First-principles data

When GaAl₃B₂As₅P in Cm, monoclinic is calculated with r²SCAN+rVV10, the me* is 0.29 m_e. When BaNa₂S₂ in P-3m1, trigonal is calculated with HSE06@PBE, the computed maximum gap around the Fermi energy is 4.015 eV and the computed energy gap between occupied and unoccupied states is 4.015 eV. When PbSnSSe in P3m1, trigonal is calculated with DFT-r2SCAN, the mean density of states in a window of roughly ±0.2 eV centred on EF is 0.042 states/eV per atom. When TaNbMo₂Al₁₂ in Pmmm, orthorhombic is calculated with LAK, the mean density of states in a window of roughly ±0.4 eV centred on EF is 0.356 states/eV per atom. When the (001) surface of rock-salt VC in Fm-3m (4.2 Å film) is calculated with DFT-PBEsol, the mean density of states in a window of roughly ±0.2 eV centred on EF is 0.498 states/eV per atom. When a Cd-on-Sc substitution in TlScS₂ in P6₃/mmc, hexagonal (biaxial ε∥ = +1% on (0001), doping level 1/8) is calculated with DFT-PBEsol, the substitution energy is 4.5 eV. We ran DFT-PBE on the Zn₂SSe (11-20) surface in R3m, rhombohedral (7.8-Å-thick slab) (remark: doubtful: it includes the strain energy of another functional's geometry) and found that its surface energy σ is 0.3 J/m2. We ran DFT-PBEsol on the hexagonal close-packed Pd (0001) surface (4.6-Å-thick slab) and found that its work function Φ is 5.4 eV. In the lab, Pd (Fm-3m) shows a work function of 5.22 eV (polycrystal, photoelectric effect). We ran DFT-r2SCAN on the Sn₄C₃Ge (11-20) surface in P3m1, trigonal (9.4-Å-thick slab) (remark: doubtful: it includes the strain energy of another functional's geometry) and found that its surface energy σ is 0.9 J/m2. We ran DFT-PBEsol on Ti₃CN₂ in P-3m1, trigonal and found that its mean density of states in a window of roughly ±0.2 eV centred on EF is 0.375 states/eV per atom. We ran r²SCAN+SOC on a film, in (100) orientation, of SnSb (slab thickness of about 15 Å) (remark: doubtful) and found that its mean density of states in a window of roughly ±0.2 eV centred on EF is 0.407 states/eV per atom. We ran DFT (LDA) on the rutile VO₂ (100) surface in P4₂/mnm, tetragonal (9.1-Å-thick slab) and found that its mean density of states in a window of roughly ±0.2 eV centred on EF is 0.533 states/eV per atom, its spin polarization around the Fermi energy is 41.42 % and its largest local spin magnetic moment μ_spin is 1.211 μ_B. When TiSnO₄ in P2₁/c, monoclinic is calculated with DFT-PBE, the volumetric mass density is 6.005 g/cm^3, the average nearest-neighbor distance is 2.002 Å, the lattice parameter along the a axis is 5.039 Å, the cell length b is 5.033 Å, the cell length c is 5.029 Å and the β angle of the conventional unit cell is 91.22 degrees. We ran DFT-PBEsol on AgIr3 in Pm-3m and found that its heat of formation is 0.5 eV atom⁻¹. We ran DFT-HSE06 on a N substitutional in a sheet of C (biaxial strain ε∥ = +1.5%, N doping level 12.5%) and found that its computed energy gap between occupied and unoccupied states is 0.000 eV. When the GeSc₂SeTe₃ (010) surface in Imm2, orthorhombic (8.8-Å-thick slab) is calculated with DFT-PBEsol, the EA is 4.0 eV. When Nb₆AlGa in Pm-3, cubic is calculated with r²SCAN+rVV10+SOC, the mean density of states in a window of roughly ±0.4 eV centred on EF is 1.175 states/eV per atom. We ran DFT-r2SCAN on a P-on-S substitution (site 5 of 5) in Zn₆S₅Se in P3m1, trigonal (1 in every 20 substituted) and found that its lattice parameter along the a axis is 3.831 Å, its cell length c is 18.98 Å, its average of the 4 shortest interatomic distances from the doping site is 2.318 Å and its change in average atomic volume is 0.044 %. We ran DFT-r2SCAN on BaSrFe₄P₃Br₃ in Amm2, orthorhombic and found that its mean density of states in a window of roughly ±0.4 eV centred on EF is 0.402 states/eV per atom, its spin polarization around the Fermi energy is -31.06 % and its largest local spin magnetic moment μ_spin is 2.856 μ_B. When KIr4O8 in I4/m is calculated with PW91 (remark: doubtful), the mean density of states in a window of roughly ±0.4 eV centred on EF is 0.529 states/eV per atom. When a free-standing 2D crystal of MgSn₅O₆ in Pm, monoclinic (layer number N = 1) is calculated with HSE06@PBE (remark: doubtful), the EA is 2.1 eV. We ran r²SCAN+rVV10 on the YScInN₃ (010) surface in Imm2, orthorhombic (4.7-Å-thick slab) and found that its valence band maximum below the vacuum level is 4.0 eV. We ran rev-vdW-DF2 on the rock-salt PbTe (001) surface in Fm-3m, cubic (12.9-Å-thick slab) and found that its valence band maximum below the vacuum level is 4.7 eV. As measured, PbTe (Fm-3m) has an ionisation energy of 5 eV (photoemission threshold). We ran DFT-HSE06 on CdHgZn₂Se₄ in Pmm2, orthorhombic and found that its computed bandgap energy is 1.2 eV.